Compound  Symmetry  Functional  Result
beta-CoGa  -  r²SCAN, from the Fermi surface  average plasma frequency 4.61 eV
Hf2 K1 Te6  Amm2  r²SCAN+rVV10  theoretical band-gap energy 0.00 eV